Simulation summary

| crystal | theory | log₁₀(midgap DOS) [per eV and cm²] | separation work [J/m^2] |
|---|---|---|---|
| Pd contact to GaAs(110) through H-capped 2-atomic-layer Si | PBEsol | 13.82 | 2.80 |
| contact with 2 atomic layers of AlP sandwiched between Pt and GaP(110) | PBEsol | 13.67 | 2.06 |